Q: What does r2SCAN give for Ni3InTe2 [I4/mmm]?
A: The mean energy of the filled tellurium 5s states measured from the Fermi level is -12.54 eV, the number of electrons in occupied 5p states per Te atom is 4.3 and the mean energy of the filled tellurium 5p states measured from the Fermi level is -4.42 eV.

Q: What does r2SCAN give for Ni3Pt4Zn2 [C2/m]?
A: The g(E_F) is 0.55 per eV per atom.

Task: estimate the r2SCAN+rVV10 result for CsVPS5 [P-1].
Answer: energy above the ground-state hull 7 meV atom⁻¹, cohesive energy E_c 4.01 eV atom⁻¹ and density ρ 3.03 g cm⁻³

Q: What does r2SCAN give for Rb3HSe2O8 [C2/c]?
A: The electron DOS effective mass is 0.58 m_0, the effective DOS N_c (T = 300 K) is 1.1e+19 cm^-3, the energy difference between the first and second conduction bands is 0.91 eV, the hole effective mass is 9.1 m_0, the valence-band density-of-states effective mass is 9.3 m_0 and the effective density of states in the valence band at 300 K is 7.1e+20 cm^-3.

Q: What does r2SCAN+rVV10 give for AgCu2SbTe4 [I-42m]?
A: The second-order elastic constant C11 is 67.2 GPa, the second-order elastic constant C12 is 46.6 GPa, the second-order elastic constant C13 is 45.2 GPa, the second-order elastic constant C33 is 68.1 GPa, the second-order elastic constant C44 is 23.9 GPa and the second-order elastic constant C66 is 26.2 GPa.

Task: estimate the r2SCAN result for Dy2GeO5 [C2/c].
Answer: avg. Bader vol. (Dy) 13.8 Å3, avg. Bader vol. (Ge) 7.9 Å3 and avg. Bader vol. (O) 15.3 Å3

Task: estimate the r2SCAN result for Zr2CuN [Cmcm].
Answer: orbital-resolved DOS at E_F for Zr 4d (eV⁻¹ per Zr atom) 0.50, orbital-resolved DOS at E_F for Cu 3d (eV⁻¹ per Cu atom) 0.062 and orbital-resolved DOS at E_F for N 2p (eV⁻¹ per N atom) 0.065

Task: estimate the r2SCAN result for MnPt9Al2 [P4/mmm].
Answer: ΔE_f -0.6 eV atom⁻¹

Task: estimate the r2SCAN+rVV10 result for La2NiAs [Cmcm].
Answer: volume 27 Å3/atom

Task: estimate the r2SCAN result for YZr2In [Cmcm].
Answer: absorptive part of the interband relative permittivity at 3 eV 12 and absorptive part of the interband relative permittivity at 5 eV 7.5

Task: estimate the r2SCAN result for Ta2BAs [P63/mmc].
Answer: number of electrons in occupied 5d states per Ta atom 3.9, mean energy of the filled tantalum 5d states measured from the Fermi level -3.26 eV, number of electrons in occupied 2p states per B atom 2.6, mean energy of the filled boron 2p states measured from the Fermi level -3.35 eV, number of electrons in occupied 4s states per As atom 1.5 and mean energy of the filled arsenic 4s states measured from the Fermi level -11.88 eV

Q: What does r2SCAN give for Li2RuCdH6 [Cm]?
A: The calculated direct gap E_g^dir is 3.30 eV.

Task: estimate the r2SCAN + SOC result for NaAuH3 [P-1].
Answer: SOC-induced valence-band spin splitting 0.00 meV, linear spin-splitting coefficient for holes 0.00 eV Å, energy separation of the spin-split conduction bands 0.00 meV and linear spin-splitting coefficient of the conduction band 0.00 eV Å

Task: estimate the r2SCAN+rVV10 result for RbNa2NpBr6 [R3].
Answer: magnetization 0.14 T

Q: What does r2SCAN+rVV10 give for C10H11Cl4GaN2 [Cmc21]?
A: The principal component of the electric field gradient at the gallium site is 0.76 ×10²¹ V/m², the η_Q(Ga) is 0.04, the modulus of the gallium nuclear quadrupole coupling e²Qq/h is 3.16 MHz and the Ga NQR frequency ν_NQR (highest line) is 1.58 MHz.

Task: estimate the r2SCAN+rVV10 result for C8H4N2 [Pmn21].
Answer: number of electrons in occupied 2p states per C atom 2.7, C 2p-band center vs. VBM (occupied states) -4.23 eV, number of electrons in occupied 1s states per H atom 0.7, H 1s-band center vs. VBM (occupied states) -5.06 eV, number of electrons in occupied 2p states per N atom 3.5 and N 2p-band center vs. VBM (occupied states) -2.62 eV

Task: estimate the r2SCAN+U result for LiWMoO3(PO4)2 [Cm].
Answer: energy above the ground-state hull 0.0 meV atom⁻¹ and density ρ 4.41 g cm⁻³

Task: estimate the r2SCAN result for Ca2Cu3Si [P63/mmc].
Answer: spectral reflectance R(λ) at 450 nm 55 %, spectral reflectance R(λ) at 550 nm 49 %, spectral reflectance R(λ) at 633 nm 50 % and spectral reflectance R(λ) at 650 nm 53 %

Q: What does r2SCAN give for Sr2AgAu6Si [C2/m]?
A: The CIELAB lightness is 81, the a* value is 2, the b* (CIELAB color) is 2 and the chroma C* is 3.

Task: estimate the r2SCAN+rVV10 result for Ca4Pd3Bi8 [P-4m2].
Answer: real part of the dielectric function at 633 nm -12 and imaginary part of the dielectric function at 633 nm 8.1

Task: estimate the r2SCAN+rVV10 shifted to the HSE06 gap result for Na2BaBr4 [Cmcm].
Answer: real part of the refractive index for E ∥ a at 589 nm 1.80, refractive index along the b axis at 589 nm 1.78 and RI at 589 nm (along c) 1.78

Q: What does r2SCAN give for Mg2Ag3Au4 [C2/m]?
A: The nearest-neighbour Mg–Au distance is 2.85 angstrom, the nearest-neighbour Ag–Ag distance is 2.86 angstrom and the nearest-neighbour Ag–Au distance is 2.87 angstrom.

Q: What does r2SCAN give for Y2CrN4 [P21/m]?
A: The number of electrons in occupied 4d states per Y atom is 1.3, the Y 4d-band center vs. VBM (occupied states) is -2.63 eV, the number of electrons in occupied 3d states per Cr atom is 4.2, the Cr 3d-band center vs. VBM (occupied states) is -3.72 eV, the number of electrons in occupied 2p states per N atom is 4.0 and the N 2p-band center vs. VBM (occupied states) is -2.49 eV.

Q: What does r2SCAN give for SrCu4Au3O12 [Im-3]?
A: The site-projected magnetic moment of Au is 0.08 Bohr magnetons and the site-projected magnetic moment of O is 0.05 Bohr magnetons.

Q: What does r2SCAN give for Y2Rh4ZnGa3 [P-4m2]?
A: The Drude plasma frequency is 3.79 eV, the root-mean-square Fermi velocity is 4.62 ×10⁵ m/s, the resistivity–mean free path product (ρλ) is 16.6 ×10⁻¹⁶ Ω m², the plasma frequency along the direction where it is lowest is 3.07 eV, the largest intraband plasma frequency is 4.10 eV and the product of bulk resistivity and mean free path (ρ_0λ) along the optimal axis is 14.1 ×10⁻¹⁶ Ω m².

Q: What does r2SCAN give for EuYPb6 [P4/mmm]?
A: The calculated E_g^SOC is 0.00 eV.

Q: What does r2SCAN+rVV10 give for C4H8N2O3 [P21]?
A: The nearest-neighbour H–N distance is 1.02 angstrom, the nearest-neighbour C–H distance is 1.09 angstrom and the nearest-neighbour C–O distance is 1.25 angstrom.

Task: estimate the r2SCAN result for ZnMnSnS4 [Imma].
Answer: abs(m_spin) on Mn (SOC) 4.29 Bohr magnetons

Task: estimate the r2SCAN result for Sr3Ag [Pnma].
Answer: nearest-neighbour Sr–Ag distance 3.23 angstrom

Task: estimate the r2SCAN+U result for hematophanite-type Pb4Fe3O8Br.
Answer: electron DOS effective mass 1.9 m_0, effective DOS N_c (T = 300 K) 6.7e+19 cm^-3, energy distance to the next-lowest conduction band with the same spin orientation 0.00 eV, hole effective mass 1.1 m_0, valence-band density-of-states effective mass 2.4 m_0 and effective density of states in the valence band at 300 K 9.2e+19 cm^-3

Task: estimate the r2SCAN result for TiV2Rh9 [P4/mmm].
Answer: absorption cross section per unit volume of a small sphere in water from 400 to 700 nm 5.8 μm²/μm³ and absorption cross section per unit volume of a small sphere in water from 700 to 1350 nm 2.1 μm²/μm³

Q: What does r2SCAN give for V4AuGeN2 [P-6m2]?
A: The CIELAB lightness is 81, the a* value is 0.00, the b* (CIELAB color) is 8 and the chroma C* is 8.